DFT results

Task: estimate the r²SCAN result for AlNiPb (space group F-43m).
Answer: density of states within about 0.4 eV of the Fermi level 0.352 states/eV per atom

Q: What does r²SCAN give for Ni$_9$Sc$_2$V (space group P4/mmm)?
A: The lattice constant a is 3.615 Å and the lattice constant c is 10.87 Å.

Task: estimate the HSE result for a film with its surfaces parallel to the (001) planes of Au$_4$Cu$_2$Zn$_3$ (approximately 12 Å thick, indexed in the unit cell of the ordered structure).
Answer: work function 4.44 eV

Task: estimate the HSE result for AlAsGaSb (space group P1).
Answer: median energy of the optical transitions 4.309 eV